Task: estimate the transition-state theory on optB88-vdW//r²SCAN+rVV10 result for the reaction [C5H7O2]* + MoCp2H2 → H* + [C5H7O2]MoH(C5H5)2* (MoCp2H2 = bis(cyclopentadienyl)dihydridomolybdenum) at a full inhibitor layer of acetylacetone (enol) (bound by Hacac → C5H7O2* + ½ H2; 2.7 per nm²) on bare W(110) (1.48 nm² cell, gas at 10 Pa) (remark: not checked against measurements; from a constrained structure, not a true saddle; with estimated vibrations).
Answer: log k (base 10, k in s⁻¹) for the surface reaction from the adsorbed state at 250 °C -40.1

Task: estimate the harmonic transition-state theory on optB88-vdW//rev-vdW-DF2 result for the reaction CHNC* + O* → CNC* + OH* on the Co(0001) surface (remark: the same calculation in rev-vdW-DF2 missed its lab check on barriers).
Answer: log10 k_fwd (s⁻¹ per site, unit coverages) at 200 °C 0.3, log10 k_fwd (s⁻¹ per site, unit coverages) at 300 °C 2.5, log10 k_fwd (s⁻¹ per site, unit coverages) at 400 °C 4.1 and base-10 logarithm of the per-site reverse rate constant in s⁻¹ at 300 °C and unit coverages 5.8

Q: What does RPBE//rev-vdW-DF2 give for the bond-breaking step MoO2Br2* → MoOBr2* + O* on oxygen-precovered molybdenum (110), 8.0 O nm⁻² (in-plane cell area 1.12 nm²) (remark: this method puts whole depositions too far uphill; the layer rearranges into a higher form than its reference, and a lower one may exist; it may split as it lands)?
A: The ΔE of reaction with adsorbates at infinite separation is -0.19 eV.

Q: What does r²SCAN+rVV10 give for initially bare NiAl(110), after adsorbing 4.3 N per nm² (0.92 nm² cell) (remark: a rebuilt layer, which a real surface needn't reach)?
A: The number of back bonds broken in the simulation cell is 12.

Task: estimate the r²SCAN ΔSCF result for a B_Ge-N_Ge pair in Ge (at the measured lattice, charge 0, atom: N with 3 Ge at 1.96 Å, part of the defect) (remark: such values missed their lab check; one k-point can split like atoms by about 0.3 eV).
Answer: N 1s core-level binding energy shift relative to substitutional N on the Ge site in charge state -1 0.51 eV, initial-state N 1s binding-energy shift with respect to the N_Ge defect with charge -1 0.45 eV and final-state contribution to the N 1s core-level shift relative to N on the Ge site in charge state -1 0.06 eV

Task: estimate the optB88-vdW//rev-vdW-DF2 result for the reaction Al(CH3)* + H* → Al* + CH4* on Al-terminated RuAl(100) (remark: this method puts whole depositions too far uphill).
Answer: ΔE of reaction with adsorbates at infinite separation -0.21 eV

Task: estimate the r²SCAN+rVV10 result for a threefold-coordinated Si atom (Si_2O≡Si•) near the interface of La-doped HfO2/SiO2 on Si(001) (0.5 Å into the Si from interface 1, the upper (001) face of Si against SiO2, total charge 0, reaction: Si• + H2 → Si-H + H) (remark: one path at one site in one model; the released atom ends up bonded, not free; may include a change elsewhere in the stack; the same calculation in HSE06 missed its lab check).
Answer: forward energy barrier 0.94 eV

Task: estimate the ωB97X-D3(BJ) result for gaseous PH(tBu)⁻ (singlet, anion of: (tert-butyl)hydridophosphorus).
Answer: center-to-ligand P-H separation 1.435 Å, center-to-ligand P-C separation 1.901 Å and angle between the P–C and P–H bonds 95 degrees

Task: estimate the B3LYP-D4/C-PCM result for the first transition state in the aqueous cleavage of the Ti-N bond of Ti(OOH)(OH)2-NHTi(OH)3 (a cluster model of titanium nitride in peroxide) by HF2⁻ (3 further explicit waters, etchant at 1 mol/L, a path on which the metal first binds the new group; at this point: Ti-F forms and H transfer).
Answer: distance between the central Ti and the leaving N 2.072 Å, imaginary frequency magnitude 62 cm-1, r(Ti–F, forming) 2.931 Å and entering group–reaction centre–leaving group angle 67 degrees

Q: What does PBEsol give for MgSr (space group Pm-3m, #221) (cell and coordinates from the r²SCAN meta-GGA)?
A: The ρ₀λ product (constant mean free path approximation) is 15.7 ×10⁻¹⁶ Ω m².

Task: estimate the HSE06 on r²SCAN geometries result for Si3Ge in the P-4m2 structure with 6.25% substitution of Ge by P (dopant density 7.5×10²⁰ cm⁻³) (long-range-ordered alloy, regularly spaced neutral dopants, constrained to the pristine r2SCAN cell, no SO coupling) (remark: not checked against measurements).
Answer: doped-to-undoped band velocity ratio at the Fermi surface, corrected for supercell band folding 1, Fermi-surface spectral weight of the unfolded band 96 %, P character of the band at the Fermi surface 3.8 % and pre-doping band weight on the replaced atom at E_F 1.7 %

Q: What does r²SCAN+rVV10//rev-vdW-DF2 give for CH3C(CH2)NC(CH3)N* dissociation into CH3C(CH2)N* and CH3CN* on Cu(111) (remark: the same calculation in rev-vdW-DF2 missed its lab check)?
A: The energy barrier for the surface reaction from the adsorbed initial state is 1.05 eV.

Task: estimate the RPBE//rev-vdW-DF2 result for the dissociation of adsorbed AlHF into adsorbed AlH and F on the Al/Co-terminated CoAl(110) surface.
Answer: energy barrier for the surface reaction from the adsorbed initial state 1.63 eV

Task: estimate the r²SCAN+rVV10 result for (Li, In)-codoped w-ZnO with Li on 25% and In on 25% of cation sites (0 GPa, Zn24Li12In12O48 quasirandom supercell, single configuration).
Answer: ρ 5.439 g/cm3, effective IR-active phonon frequency for E ⊥ c 341 cm-1 and effective polar phonon frequency along the c axis 291 cm-1

Q: What does a collision-limit estimate on ωB97M(2)//PBE0-D3(BJ) with Lindemann falloff give for the gas-phase reaction CH3CHO → CH3CO + H (remark: not checked against measurements)?
A: The log10 of the upper limit to the rate constant in s⁻¹ at 300 °C in 100 Pa of N2 is -17.6.

Q: What does collision-limit rate theory on PBE0-D3(BJ)//ωB97X-D3(BJ) (ωB97X-V for some structures) give for the gas-phase protolysis Ni(acac)2 + N2H4 → Ni(NH2NH)(acac) + Hacac (Hacac: acetylacetone (enol), acac: acetylacetonate) (remark: the same calculation in ωB97M-V missed its lab check on rates; no saddle was found, and the real rate may be far lower; a ground state's spin is unsure; needs a change of spin, so may be far slower)?
A: The upper limit of log10 of the reaction rate constant in cm³ per molecule per second (S = 1 pathway, 100 °C, P → ∞) is -19.9, the upper limit of log10 of the reaction rate constant in cm³ per molecule per second (S = 1 pathway, 200 °C, P → ∞) is -17.6, the upper limit of log10 of the reaction rate constant in cm³ per molecule per second (S = 1 pathway, 300 °C, P → ∞) is -16.1 and the upper limit of log10 of the reaction rate constant in cm³ per molecule per second (S = 1 pathway, 400 °C, P → ∞) is -15.0.

Task: estimate the ωB97M-V/SMD//B3LYP-D4 with no outer waters result for the [Ti(C6H7O7)(OH)(H2O)3]2+ cation in aqueous media (distorted octahedral, singlet, ligand bound by 1 alcohol O and 1 carboxyl O, protonated at carboxyl O ×3; ligand, in any protonation state: citrate).
Answer: energy of the highest occupied molecular orbital -10.952 eV, energy of the lowest unoccupied molecular orbital (which may be diffuse) -0.661 eV, implicit-solvent free energy of solvation -895.0 kJ mol⁻¹ and dipole moment μ about the centre of mass 20.80 D

Task: estimate the ωB97M-V//ωB97X-D3(BJ) result for the gas-phase dissociative electron attachment e⁻ + GeF4(NHMe2) → GeF4⁻ + HNMe2 (remark: not checked against measurements).
Answer: 0 K thermochemical threshold energy -0.51 eV

Q: What does r²SCAN+rVV10 give for Al0.75Sc0.25N (wurtzite), La content 16.7% of cation sites (film orientation (0001), -1% biaxial strain, single quasi-random Al28Sc12La8N48 supercell, lowest unconstrained path located for switching 48 formula units) (remark: not checked against measurements; the path passes a structure below both polar states; the saddle is unconfirmed)?
A: The ferroelectric switching barrier is 23.5 meV per formula unit.

Task: estimate the r2SCAN result for an Al_Ga-O_N pair in GaN (charge state +1).
Answer: net atomic charge from Bader analysis for one N atom 2.3 Å from the center of the defect -1.81 e, mean Bader charge per atom for 2 N atoms lying 2.4 Å from the defect center -1.82 e, mean Bader charge per atom for 3 Ga atoms lying 2.6 Å from the defect center 1.64 e, net atomic charge from Bader analysis for one N atom 3.0 Å from the center of the defect -1.61 e, mean Bader charge per atom for 2 Ga atoms lying 3.3 Å from the defect center 1.62 e and net atomic charge from Bader analysis for one N atom 3.3 Å from the center of the defect -1.61 e

Task: estimate the CCSD(T)//ωB97X-D3(BJ) result for dissociative ionization of gas-phase SbCl2I by electron impact to give SbClI⁺ + Cl + 2e⁻ (remark: not checked against measurements).
Answer: 0 K thermochemical threshold energy 11.25 eV

Q: What does r2SCAN give for Sc at the symmetric [1-100] tilt grain boundary with (11-21) boundary plane in hcp Ru (one solute per 0.84 nm² of boundary area) (remark: this method missed its lab check)?
A: The lowest segregation energy, referenced to a substitutional site in bulk Ru (negative values favour segregation) is -0.58 eV.

Q: What does ωB97M-V//ωB97X-D3(BJ) give for the gas-phase reaction Al(CH3)3 + cyclo[CH2SiH2CH2SiH2] → Al(CH2SiH2CH2SiH2CH3)(CH3)2 (second reactant: a molecular model of a carbosilane ring of two Si; surface modeled: a low-k organosilicate) (remark: not checked against measurements)?
A: The ΔH‡(298 K) relative to separated reactants on the singlet surface is 88.3 kJ mol⁻¹.

Task: estimate the rev-vdW-DF2 result for an ordered monolayer of the thiol C2H6S (R-SH → RS* + ½ H2, R = ethyl) on clean Au(111) single-crystal surface (packing density 3.92 molecules/nm², 2 per supercell) (remark: this kind of calculation missed its lab check; without the metal adatoms that real thiolates bind; such changes were mostly too negative; without the herringbone reconstruction).
Answer: coating-induced work function change -1.40 eV